Simulation summary

## LaGa2Al2 [I4/mmm]
r2SCAN results
mean atoms-in-molecules (AIM) basin volume for La: 23.3 Å³
mean atoms-in-molecules (AIM) basin volume for Ga: 26.3 Å³
mean atoms-in-molecules (AIM) basin volume for Al: 12.7 Å³